formula	space group	theory	bulk modulus [GPa]
Mg3MnO4	Cmmm	DFT-r2SCAN	166
tetragonal TaRu2Al5	I4/mmm	DFT-r2SCAN	155